Formula	Space group	Case	Method	Remark	ΔE_f [eV atom⁻¹]
GaIn₃Se₂S₂	#156	-	LDA	doubtful: it includes the strain energy of another functional's geometry	-0.54
GaB₃N₂P₂	#8	-	r²SCAN	-	-0.21
MoWSi₄	#12	-	RPBE	doubtful: it includes the strain energy of another functional's geometry	-0.36
vanadyl molybdate	#85	2D sheet, 1 layer	vdW-DF-cx	doubtful: it includes the strain energy of another functional's geometry	-2.12
Nb₄LiNa₃O₁₂	#5	-	MACE-MPA-0+D3(BJ) (machine-learned potential)	-	-2.56
V₂Ta₃C₅	#71	-	PET-MAD-S 1.6 (machine-learned potential)	-	-0.67
NiPtSi₂	#31	-	PBEsol	-	-0.64
GdNaSSe	#160	-	SevenNet-0 (machine-learned potential)	-	-1.78
Cd₈Se₃STe₄	#156	-	PBEsol	-	-0.44
Li4Sc2BiSbS8	P-1	-	MACE-MPA-0 (machine-learned potential)	-	-1.23
Si₅C₂Ge₃	#119	-	PBEsol	-	0.24
PbInLa₁₂Mg₂	#1	-	r²SCAN	-	-0.21